With r2SCAN, we obtain for Pb2SiGe3 in P3m1 a DOS within ~0.2 eV of EF of 0.120 states/eV per atom. With AM05, we obtain for RhCs2ClBr5 in I4mm a DOS within ~0.2 eV of EF of 0.964 states/eV per atom, a spin polarization near the Fermi level of -63.15 % and a largest on-site spin moment of 0.567 Bohr magnetons. With r2SCAN+D3(BJ), we obtain for Hf2TaSe4Te2 in P3m1 (+1% uniaxial strain along [1-100]) a DOS within ~0.2 eV of EF of 0.354 states/eV per atom, an elastic strain energy of 0.831 meV atom⁻¹ and a σ_uniaxial (tensile > 0) of 1.025 GPa. With HSE06, we obtain for PtLa2Ba in R3m a DOS within ~0.2 eV of EF of 0.968 states/eV per atom and a Fermi-surface average of vF of 2.103 10⁵ m/s. Calculations on IrMo3Zr2 in R-3m (shear strain of +3% between the [11-20] and [1-100] directions) with optB88-vdW yield a DOS within ~0.2 eV of EF of 0.801 states/eV per atom, an elastic strain energy of 3.077 meV atom⁻¹ and a τ of 1.780 GPa. Calculations on ZnRh2Ba2 in R-3m (under biaxial strain of -0.8% in the (0001) plane) with HSE06 yield a DOS within ~0.2 eV of EF of 0.423 states/eV per atom, an elastic strain energy of 1.694 meV atom⁻¹ and a direction-averaged in-plane stress σip (positive for tension) of -1.095 GPa. Calculations on SnInCu6 in Fm-3m with MS2 yield a DOS within ~0.2 eV of EF of 0.269 states/eV per atom. With WC, we obtain for Pd5Ti3 in P4/mmm a DOS within ~0.2 eV of EF of 0.701 states/eV per atom. With AM05, we obtain for Al2Hg2MgBa in P-3m1 a DOS within ~0.2 eV of EF of 0.434 states/eV per atom. Calculations on Ti5Rh3 in P4/mmm with r2SCAN+rVV10 yield a DOS within ~0.2 eV of EF of 0.695 states/eV per atom. With HISS, we obtain for Lu3Sb2S in P-3m1 (cell parameters taken from Sc3Sb2S) a DOS within ~0.2 eV of EF of 0.202 states/eV per atom. With r2SCAN-L, we obtain for InAgSc2 in P4/mmm (under 1 GPa pressure) a DOS within ~0.2 eV of EF of 0.851 states/eV per atom and a Fermi-surface average of vF of 2.998 10⁵ m/s. Calculations on PtLaSb in P3m1 with LDA (VWN) yield a DOS within ~0.2 eV of EF of 0.438 states/eV per atom and a Fermi-surface average of vF of 3.662 10⁵ m/s. With LDA, we obtain for HfSe in P-6m2 a DOS within ~0.2 eV of EF of 0.075 states/eV per atom. Calculations on AuRbCsF6 in Cm (under biaxial strain of +2% in the (010) plane) with HSE06 (remark: doubtful: the average over energy may be far from the value at the Fermi level itself, and can even change the other way) yield a DOS within ~0.2 eV of EF of 0.582 states/eV per atom. Calculations on Sc2PBi in P63/mmc (at 1 GPa) with WC yield a DOS within ~0.2 eV of EF of 0.525 states/eV per atom. With BEEF-vdW, we obtain for AlZnTa2 in Amm2 (+3% biaxial strain parallel to (001), zero out-of-plane strain) a DOS within ~0.2 eV of EF of 0.514 states/eV per atom, a Fermi-surface average of vF of 3.651 10⁵ m/s, an elastic strain energy of 33.98 meV atom⁻¹ and a direction-averaged in-plane stress σip (positive for tension) of 10.36 GPa. With HSEsol, we obtain for Al2NiRh in Cm a DOS within ~0.2 eV of EF of 0.276 states/eV per atom and a Fermi-surface average of vF of 6.787 10⁵ m/s. Calculations on AlTa2C in R3m (cell parameters taken from V2AlC) with PBEsol yield a DOS within ~0.2 eV of EF of 0.243 states/eV per atom, a Fermi-surface average of vF of 6.995 10⁵ m/s, a polarization-averaged intraband plasma energy of 5.668 eV, a Drude ħω_p (ab-plane component) of 6.665 eV, a Drude ħω_p (c-axis component) of 2.748 eV and a ρ × λ (directional average) of 12.44 10⁻¹⁶ Ω m². With r2SCAN+rVV10, we obtain for SnCu4Mg in F-43m (under biaxial strain of +1% in the (001) plane) a DOS within ~0.2 eV of EF of 0.144 states/eV per atom, an elastic strain energy of 1.854 meV atom⁻¹ and a direction-averaged in-plane stress σip (positive for tension) of 2.061 GPa. Calculations on HfZr2N in P6_3/mmc (cell parameters taken from Zr2TiN) with MS-PBEl yield a DOS within ~0.2 eV of EF of 0.825 states/eV per atom. With HSE03, we obtain for Nb2WMo2 in I4/mmm a DOS within ~0.2 eV of EF of 0.525 states/eV per atom. Calculations on SnPdNi2 in P6_3/mmc with HSE06 yield a DOS within ~0.2 eV of EF of 0.399 states/eV per atom. Calculations on Al3Ru2 in I4/mmm (uniaxial strain ε = -2% along [100]) with LDA yield a DOS within ~0.2 eV of EF of 0.292 states/eV per atom, an elastic strain energy of 4.925 meV atom⁻¹ and a σ_uniaxial (tensile > 0) of -5.881 GPa. With MS-PBEl, we obtain for TaZrSi2 in P2_1/m a DOS within ~0.2 eV of EF of 0.431 states/eV per atom. With PBEsol+SOC, we obtain for Co2Yb in Fd-3m (remark: 4f moments left out) a DOS within ~0.2 eV of EF of 1.430 states/eV per atom, a largest on-site spin moment of 1.343 Bohr magnetons and a maximum on-site orbital magnetic moment (absolute value) of 0.107 Bohr magnetons. Calculations on Sn2CuAu2Ni in Immm (under 16 GPa pressure) with MVS yield a DOS within ~0.2 eV of EF of 0.351 states/eV per atom. With PBEsol, we obtain for GaRuSr2 in R3m (under biaxial strain of -1.5% in the (0001) plane) a DOS within ~0.2 eV of EF of 0.815 states/eV per atom, a Fermi-surface average of vF of 3.597 10⁵ m/s, an elastic strain energy of 5.167 meV atom⁻¹ and a direction-averaged in-plane stress σip (positive for tension) of -1.806 GPa. Calculations on infinite-layer CuBaO2 with OFR2 yield a DOS within ~0.2 eV of EF of 0.184 states/eV per atom and a Fermi-surface average of vF of 6.677 10⁵ m/s. With HISS, we obtain for Al4GaInPd4 in C2/m (under 9 GPa pressure) a DOS within ~0.2 eV of EF of 0.194 states/eV per atom. With AM05, we obtain for C15 Cr2Nb in Fd-3m (uniaxial strain ε = +1.6% along [001]) a DOS within ~0.2 eV of EF of 1.161 states/eV per atom, an elastic strain energy of 1.848 meV atom⁻¹ and a σ_uniaxial (tensile > 0) of 2.860 GPa. With PBEsol, we obtain for IrFe4 in I4/m (+3% [110] uniaxial strain, lateral dimensions fixed) a DOS within ~0.2 eV of EF of 0.920 states/eV per atom, a spin polarization near the Fermi level of 7.88 %, a largest on-site spin moment of 2.551 Bohr magnetons, an elastic strain energy of 10.22 meV atom⁻¹ and a σ_uniaxial (tensile > 0) of 8.934 GPa.